Simulation summary

tetragonal BaPb2F5I in P4/nmm, (100) facet, 9.0 Å slab by HSE06 → calculated smallest direct gap 4.106 eV
orthorhombic NaCuZrTe3 in Pnma, (100) facet, 7.4 Å slab by HISS → calculated smallest direct gap 0.763 eV
AgBr3 in R-3m, (11-20) surface, 4.2 Å film by HSE06 → calculated smallest direct gap 2.687 eV
orthorhombic RbCu2I3 in Pnma by HSE12s → calculated smallest direct gap 3.653 eV
tetragonal CdZn2SSe2 in I-4m2 by SCAN+rVV10 → calculated smallest direct gap 1.452 eV
RbNaS in P4/nmm, (100) surface, 7.0 Å film by r²SCAN → calculated smallest direct gap 2.234 eV
SrB2C2, slab cut parallel to the (100) plane, ~8 Å slab cut parallel to the {110} planes of the tetragonal parent structure by LDA → calculated smallest direct gap 1.401 eV
trigonal Pb2SnSeTe2 in P3m1, (11-20) facet, 11.1 Å slab by HSE06 → calculated smallest direct gap 1.210 eV